First-principles data

Crystal, Space group, Functional, Remark, Result
CoCu₂In₄, "R3̄m, no. 166", r²SCAN, doubtful, formation energy per atom 0.2 eV/atom
NaSc₂SbO₆, "R3, no. 146", GGA-PBEsol, -, formation energy per atom -2.6 eV/atom
MoNbSe₂Te₂, "P3m1, no. 156", BEEF-vdW, -, volume per atom 25 A^3/atom
Au2ZnSiSeTe3, P1, HSE, -, calculated energy band gap 1.2 eV